Computed values

Formula & Space group & Case & expt. & Functional & Remark & Result \\
\hline
AgInI4 & P2/m & sheet, 2 layers & - & PBE+D3(BJ) & - & electron affinity χ 4.95 eV \\
ε-GaTe & P-6m2 & sheet, 3 layers & - & PET-OMat-S+D3(BJ) (machine-learned potential) & - & energy of cleavage 0.31 J/m^2 \\
9R-SZn & R3m, no. 160 & - & SZn (sphalerite, F-43m): band gap 3.8 eV (p-type) & hybrid DFT (HSE06) & - & theoretical band gap 3.31 eV \\
strontium titanium tin oxide Sr$_{2}$TiSnO$_{6}$ & I4/m, no. 87 & (100) surface plane, 11.1-Å-thick slab & - & DFT-LDA & - & theoretical band gap 2.69 eV \\
tantalum niobium carbide Ta$_{2}$NbC$_{3}$ & C2/m, no. 12 & - & - & PET-MAD-S 1.6 (machine-learned potential) & - & frequency of the highest optical mode at Γ in the computed cell 622.9 cm⁻¹ \\
D019 Mg$_{0.25}$Cd$_{0.75}$ & P6$_{3}$/mmc, no. 194 & (0001) surface plane, 10.1-Å-thick slab & - & DFT (PBE) & - & mean NN distance 3.146 Å; vertical distance between the film's topmost and bottommost nuclei 7.995 Å; minimum interatomic distance 3.133 Å \\
barium manganese phosphide BaMn$_{2}$P$_{2}$ & I4/mmm, no. 139 & (101) surface plane, 7.2-Å-thick slab & - & DFT (r2SCAN) & doubtful: it includes the strain energy of another functional's geometry & surface energy σ 1.02 J/m^2 \\
cadmium magnesium zinc oxide Cd$_{2}$Mg$_{3}$ZnO$_{6}$ & Cm, no. 8 & - & - & RPBE & - & enthalpy of formation -1.81 eV per atom \\
B$_{2}$GaN$_{3}$ & Imm2, no. 44 & - & - & HSE06@PBE & - & theoretical minimum direct band gap 4.591 eV \\
indium aluminum sulfide InAlS$_{3}$ & R32, no. 155 & Ge$_\text{In}$ defect, 1 of 6 replaced & - & DFT (PBE) & - & theoretical largest E$_{g}$ near the Fermi energy 0.580 eV; theoretical gap between the highest occupied and lowest unoccupied levels 0.000 eV \\
Be3Ti & R-3m & - & - & DFT (PBEsol) & - & density of states N(E) averaged over approximately E$_{F}$ ± 0.4 eV 0.530 states/eV per atom; DOS spin polarization near E$_{F}$ -8.09 %; largest atomic spin magnetic moment 0.591 μ_B \\
titanium sulfide TiS & P$\bar{6}$m2, no. 187 & (11$\bar{2}$0) surface plane, 6.5-Å-thick slab & - & DFT (PBE) & - & mean NN distance 2.411 Å; vertical distance between the film's topmost and bottommost nuclei 5.301 Å; minimum interatomic distance 2.385 Å \\